CsMoCl3 (C2/c)
functional: r²SCAN+U
volume: 32 Å^3/atom

manganese monoxide (MnO) (Cccm, orthorhombic)
functional: r²SCAN+U
formation energy per atom: -1.7 eV per atom
lab value: MnO (cubic, Fm-3m): formation enthalpy -385.1 kJ/mol (298 K)

CaF<sub>6</sub>FeLi (P4<sub>2</sub>nm, tetragonal)
functional: r²SCAN
remark: the magnetic order is undecided
magnetic moment: 0.6 μ_B/atom

BiRhO3 (Pnma)
functional: HSE
computed E<sub>g</sub>^dir: 1.99 eV

thallium cadmium chloride (TlCdCl<sub>3</sub>) (Pnma, orthorhombic)
functional: HSE
computed band-gap energy: 4.0 eV

Pd6Tl2B (Fm-3m)
functional: GGA-PBE
volume: 16 Å^3/atom

Ca2(C2O4)Cl2·2H2O (C2/m)
functional: r²SCAN+rVV10
density ρ: 2.48 g/cm3
E<sub>hull</sub> (compound itself excluded from the hull): 1 meV per atom
E<sub>coh</sub>: 4.91 eV per atom

Rh2F13 (P-1)
functional: r²SCAN
magnetic moment: 0.0 μ_B/atom

B<sub>6</sub>LuTa<sub>2</sub> (P6/mmm, hexagonal)
functional: r²SCAN
density ρ: 11.62 g/cm3
E<sub>coh</sub>: 7.18 eV per atom
total density of states (TDOS) at E<sub>F</sub>: 0.20 per eV per atom

Y2HgTe4 (Pm)
functional: r²SCAN
formation energy per atom: -1.2 eV per atom

Cr<sub>2</sub>Cs<sub>7</sub>F<sub>11</sub> (I4/mmm, tetragonal)
functional: r²SCAN+U
density ρ: 4.68 g/cm3

BaEuSi4 (P-3m1)
functional: r²SCAN
formation energy per atom: -0.5 eV per atom